HSE06-D3(BJ)//r2SCAN+rVV10 predicts that the reaction GaH* + F* + H2(g) → GaH2* + HF(g) at a top Ga atom (originally bonded to 3 F and 2 O) on fluorinated β-Ga2O3(010) with 11.6×10¹⁴ F/cm² (1.37 nm² slab cell) (remark: not checked against measurements; a state may be metastable; the surface is metastable, as it has a lower form) has a ligand-uptake reaction energy of 1.34 eV.

r2SCAN-D4/SMD//B3LYP-D4 gives the aqueous reaction Si(OH)2(OSiH3)(CH=CH2) + H2O → Si(OH)3(CH=CH2) + SiH3(OH) (1 M undissociated species in pure water, implicit solvent only) (remark: checked against only a few measurements) a ΔG at 25 °C of 4.4 kJ/mol.

LAK on r2SCAN geometries predicts that an In atom (with a share of the trapped electrons; neighbours O at 2.06, 2.21, 2.41 and 2.42 Å; nearest metal In at 2.85 Å; 2.13 Å from the defect) at an O vacancy holding one H (charge -1; as H on metal; the missing O was bonded to 2 In, 1 Ga and 1 Zn; nearest metals In at 1.3 Å, In at 2.1 Å, Ga at 2.3 Å, Zn at 2.7 Å and Ga at 3.4 Å) in amorphous InGaZnO4 (cooled at 3 K/ps) (remark: such values missed their lab check, which had only other elements; a learned potential made the glass; metals trap two of the electrons, and in HSE06 such forms are almost never as stable as charge +1; the sign means little, as η is near 1) has a ¹¹⁵In NMR quadrupolar coupling parameter C_Q of -366 MHz and an EFG asymmetry parameter η of 0.95.

PW6B95-D3(BJ)//ωB97X-D3(BJ) predicts that gaseous NiH(EtCp) (remark: the singlet is spin-contaminated, so the true gap may be twice this) has a singlet energy relative to the triplet of 33.9 kJ/mol.

ωB97M-V/SMD//B3LYP-D4 gives Si–Si bond cleavage in the silicon cluster model Si(SiH3)F2-SiH3 by two HF molecules in aqueous solution (associative route in 1 M pre-associated etchant with 3 extra explicit solvent waters) (remark: this method missed its lab check) a Gibbs free energy of activation ΔG‡ at 25 °C for the greatest climb from the reactants or any previously reached minimum of 89.6 kJ/mol and a log10 of the per-bond transition state theory rate in s⁻¹ at 25 °C with 1 M preformed etchant complex of -2.9.

rev-vdW-DF2//r2SCAN+rVV10 gives the etch step *RuO + *Cl → RuOCl(g) (the Ru is an adatom, and takes Cl from the terrace) on Ru(0001) with 1.0×10¹⁴ cm⁻² Cl adsorbed on the terrace (1.01 nm² slab cell) (remark: not checked against measurements; a structure isn't fully relaxed; its electronic state is in doubt; the open-shell product is less sure) an energy change of reaction through to fully separated products of 5.53 eV, a product desorption energy of 5.56 eV and a desorption energy of the gaseous product relative to its most stable adsorbed state found of 5.64 eV.

ωB97M-V/SMD//B3LYP-D4 gives the second transition state in the aqueous cleavage of the Al-O bond of Al(OH)2(H2O)-OSi(OH)3 (a cluster model of a silicate of Al) by H3PO4 (3 further explicit waters, etchant at 1 mol/L, a path on which the metal first binds the new group; at this point: 2 H transfers) an Al–O(leaving group) Wiberg bond index of 0.56, an IAO partial charge of the central Al of 1.51 e and an IAO charge on the leaving O of -1.07 e.

PBEsol gives zinc blende Al0.75Sc0.25N with In on 2.08% of the cation sites (stress-free, one quasi-random Al35Sc12InN48 cell) (remark: not checked against measurements) a total energy difference with respect to the wurtzite phase of 92.0 meV per formula unit.

r2SCAN+rVV10 on r2SCAN geometries gives cleavage through a sheet of Ru on Pt sites in the (111) plane of Pt (Fm-3m) (3.72 Ru per nm² or 1 per 4 primitive cells of the plane, neutral cell, cut between atomic planes 2.27 Å apart) (remark: the same calculation in r2SCAN missed its lab check) a segregation energy per Ru atom from the bulk to the relaxed fracture surface (negative for an embrittler) of 0.50 eV and a relaxed (W_sep − W_sep,pure)/W_sep,pure of 7.0 %.

ωB97M-V//ωB97X-D3(BJ) predicts that the gas-phase electron-impact dissociative ionization TeHBr + e⁻ → H⁺ + TeBr + 2e⁻ (remark: not checked against measurements) has a 0 K thermochemical threshold energy of 15.97 eV.

PBE0-D3(BJ)//ωB97X-D3(BJ) gives the vapor-phase elimination of atomic I from SnBr3I to give SnBr3 (remark: not checked against measurements) a D_0 of 2.33 eV.

transition-state theory on PBEsol with r2SCAN+rVV10's prefactor predicts that a single Au adatom at an A-type step on Au(111) (remark: the same calculation in r2SCAN+rVV10 missed its lab check on barriers; only a scale, as the barrier is under 3 kT) has a terrace hopping rate per path at 400 °C of 1.1e+11 s⁻¹.

r²SCAN gives Sn at the coincidence interface of Cu(111) with Si-terminated 3C-SiC(111) (one solute atom per 0.72 nm², matched at 13:9 surface cells, rotated by 13.9°, SiC strained by -1.4% and -1.4%) (remark: this method missed its lab check; an idealized interface, with no sites tried inside the SiC; the conductor would break within itself first; includes a transfer of charge that parted faces wouldn't have) a free-surface minus interface segregation energy per solute atom (Rice-Wang, negative = embrittling), with the solute on the SiC fracture surface of -1.68 eV and a segregation-induced change in W_sep per unit area (solute staying on the SiC fracture surface) of -0.37 J/m^2.

r2SCAN+rVV10 predicts that the (001) surface of tetragonal (P42/nmc) HfO2 (indexed on the primitive cell, with water at a chemical potential of -1.5 eV from a free molecule's energy at 0 K, lowest termination found) (remark: not checked against measurements) has a surface energy of 1.78 J/m² and a water coverage of 0 H2O per nm².

ωB97X-D3(BJ) gives gaseous ReO2Cl⁻ (doublet, anion of: chlorodioxorhenium) a Hirshfeld charge on Re of 0.18 e, a Hirshfeld charge q(O) per atom of -0.43 e, a Hirshfeld charge on Cl of -0.32 e, a Hirshfeld spin population ρ_spin(Re) of 0.82, a Hirshfeld Nα − Nβ for each O atom of 0.04 and a Hirshfeld spin population ρ_spin(Cl) of 0.10.

r2SCAN with HSE06 band edges gives a scandium-for-magnesium substitution (Sc_{Mg}) in cubic magnesium oxide (MgO) (Fm-3m, no. 225) (under the most favourable growth conditions for the dopant, Δμ_Sc = -0.74 eV and Δμ_Mg = 0 eV relative to the elemental phases) (remark: not checked against measurements) a ΔEf(q = +1) with the Fermi energy at the VBM of -4.20 eV and a formation energy (EF = Eg/2) of -0.93 eV.